When the CaF2(111) [Fm-3m]/CaMoO4(112) [I41/a] interface is calculated with r²SCAN+rVV10, the work per unit area to separate the interface into two free surfaces is 0.780 J m⁻², the minimum atom–atom distance between film and substrate is 2.20 angstrom and the interface dipole potential is 0.481 eV.

When the 2D heterostructure ZrS2/MoTe2 is calculated with r²SCAN+rVV10 with HSE06 band edges (remark: unreliable, as it has next to no gap; this method failed a lab check: barrier for holes), the valence band discontinuity ΔE_v (positive if higher in the bottom layer) is 1.73 eV.

When Ti2Ta5V2Ge3C6 (P-6m2) is calculated with r2SCAN, the volume is 12 Å³ per atom.

When PdHf3O8 (P2, monoclinic) is calculated with r2SCAN, the volume is 12 Å³ per atom.

We ran r²SCAN+rVV10 with HSE06 band edges on I41/amd Mo2N(001) on Pm-3m SrTiO3(100) (remark: this method failed a lab check: a barrier's change between two metals on one substrate) and found that its n-SBH is 0.200 eV and its p-SBH is 3.14 eV.

We ran r²SCAN+rVV10 on the CaF2(111) [Fm-3m]/BiVO4(110) [C2/c] interface and found that its work per unit area to separate the interface into two free surfaces is 0.409 J m⁻², its minimum atom–atom distance between film and substrate is 2.40 angstrom and its interface dipole potential is 0.224 eV.

When a film of Hf3AlN(001) [Cmcm] on B4C(010) [Cm] is calculated with r²SCAN+rVV10 with HSE06 band edges (remark: this method failed a lab check: a barrier's change between two metals on one substrate), the n-SBH is 1.94 eV and the p-SBH is 1.84 eV.

We ran r²SCAN+rVV10 on the CoB(210) [Pnma]/MoO3(100) [Pnma] interface and found that its minimum atom–atom distance between film and substrate is 1.82 angstrom and its interface dipole potential is -1.24 eV.

We ran r²SCAN+rVV10 on the TiC(100) [Fm-3m]/BaSnO3(100) [Pm-3m] interface and found that its minimum atom–atom distance between film and substrate is 2.22 angstrom and its interface dipole potential is 0.649 eV.

We ran r²SCAN+rVV10 with HSE06 band edges on Aem2 Ta3S2(010) on P63mc AlN(11-20) (remark: this method failed a lab check: a barrier's change between two metals on one substrate) and found that its n-SBH is 3.92 eV and its p-SBH is 1.73 eV.

We ran r²SCAN+rVV10 on F-43m ZnS(100) on P42/nmc HfO2(001), fit 2 and found that its work per unit area to separate the interface into two free surfaces is 0.462 J m⁻², its minimum atom–atom distance between film and substrate is 2.03 angstrom and its interface dipole potential is 0.531 eV.

We ran r²SCAN+rVV10 on P6/mmm LaGa2(0001) on Pmc21 AlGaN2(100) [wurtzite (11-20)] (remark: this method failed a lab check: work of separation) and found that its work per unit area to separate the interface into two free surfaces is 2.46 J m⁻².

We ran r²SCAN+rVV10 on F-43m GaAs(110) on P213 OsSi(110) and found that its work per unit area to separate the interface into two free surfaces is 1.79 J m⁻², its minimum atom–atom distance between film and substrate is 2.20 angstrom and its interface dipole potential is -0.984 eV.

We ran r²SCAN+rVV10 with HSE06 band edges on a film of WSi2(101) [I4/mmm] on InP(110) [F-43m] (remark: this method failed a lab check: a barrier's change between two metals on one substrate) and found that its n-SBH is 0.0490 eV and its p-SBH is 1.33 eV.

When the W(110)/ZrSiO4(100) (zircon structure) interface is calculated with r²SCAN+rVV10, the vertical distance across the interface is 1.98 angstrom.

When the CuAlS2(101) [I-42d]/Si(110) [Fd-3m] interface is calculated with r²SCAN+rVV10, the work per unit area to separate the interface into two free surfaces is 1.47 J m⁻², the minimum atom–atom distance between film and substrate is 2.24 angstrom and the interface dipole potential is -0.156 eV.

We ran r2SCAN on zinc-blende ZnS (F-43m) and found that its magnetic moment per atom is 0.0 μB/atom.

We ran r²SCAN+rVV10 on the Nb2CS2/single-layer SnSe2 contact and found that its work of separation without relaxation is 0.266 J m⁻², its out-of-plane spacing between the 2D layer and the electrode is 3.33 angstrom, its contact work function is 5.80 eV and its vacuum-level shift ΔE_vac upon sheet adsorption is -0.123 eV.

We ran a learned potential, on a structure that it relaxed and DFT didn't on ordered IrGa0.5Al0.5 (P4/mmm, tetragonal) (partner: Cu(001), face: (0 0 1)) and found that its work of adhesion to Cu(001) from a machine-learning potential (structure relaxed with the potential, not with DFT) is 2.85 J m⁻².

We ran r²SCAN+rVV10 on the SiO2(001) [I-42d]/BaS3(001) [P-421m] interface and found that its work per unit area to separate the interface into two free surfaces is 1.38 J m⁻², its minimum atom–atom distance between film and substrate is 2.19 angstrom and its interface dipole potential is 3.27 eV.

We ran r²SCAN+rVV10 on the KCl(100) [Fm-3m]/K2S3(110) [Cmc21] interface and found that its work per unit area to separate the interface into two free surfaces is 0.185 J m⁻², its minimum atom–atom distance between film and substrate is 3.16 angstrom and its interface dipole potential is -0.0828 eV.

We ran r²SCAN+rVV10 on the SrAgP(10-10) [P63/mmc]/NiCl2(0001) [R-3m] interface and found that its work per unit area to separate the interface into two free surfaces is 0.293 J m⁻², its minimum atom–atom distance between film and substrate is 2.90 angstrom and its interface dipole potential is -1.08 eV.

We ran r²SCAN with HSE06 band edges on Cr3Ge on SiGe(110) and found that its n-SBH is 0.690 eV and its p-SBH is 0.345 eV.

We ran r²SCAN+rVV10 on monolayer GaTe on Ru(10-11) and found that its work of separation without relaxation is 1.40 J m⁻², its out-of-plane spacing between the 2D layer and the electrode is 2.30 angstrom, its contact work function is 5.09 eV and its vacuum-level shift ΔE_vac upon sheet adsorption is -0.814 eV.

We ran r²SCAN+rVV10 on F-43m CdSe(111)A on P3121 Se(10-10) and found that its work per unit area to separate the interface into two free surfaces is 0.315 J m⁻², its minimum atom–atom distance between film and substrate is 3.08 angstrom and its interface dipole potential is 0.346 eV.

When the PtCoO2(01-12) [R-3m]/MgO2H2(0001) [P-3m1] interface is calculated with r²SCAN+rVV10, the minimum atom–atom distance between film and substrate is 1.85 angstrom and the interface dipole potential is 1.12 eV.

We ran r²SCAN+rVV10 on the CaF2(110) [Fm-3m]/LaTaO4(100) [P21/c] interface and found that its work per unit area to separate the interface into two free surfaces is 1.73 J m⁻², its minimum atom–atom distance between film and substrate is 2.29 angstrom and its interface dipole potential is -0.754 eV.

We ran r²SCAN+rVV10 on the Rb2PtCl6(110) [Fm-3m]/Cs2PtCl6(110) [Fm-3m] interface, lattice match 2 and found that its work per unit area to separate the interface into two free surfaces is 0.449 J m⁻², its minimum atom–atom distance between film and substrate is 3.49 angstrom and its interface dipole potential is 0.133 eV.

When the Sr3SiO5(110) [P4/ncc]/ZnO(10-10) [P63mc] interface is calculated with r²SCAN+rVV10, the work per unit area to separate the interface into two free surfaces is 1.20 J m⁻², the minimum atom–atom distance between film and substrate is 2.01 angstrom and the interface dipole potential is -1.74 eV.

When Ti3N2 (Immm) is calculated with r²SCAN+rVV10, the G is 135 GPa and the E-modulus is 337 GPa.

When Zr2Ta2GeB6 (P-6m2, hexagonal) is calculated with r2SCAN, the magnetic moment per atom is 0.0 μB/atom.

We ran r²SCAN+rVV10 on the Tl(10-10)/single-layer α-In2Se3 (tetrahedral In down) contact and found that its work of separation without relaxation is 0.349 J m⁻², its out-of-plane spacing between the 2D layer and the electrode is 2.92 angstrom, its contact work function is 3.65 eV and its vacuum-level shift ΔE_vac upon sheet adsorption is 1.77 eV.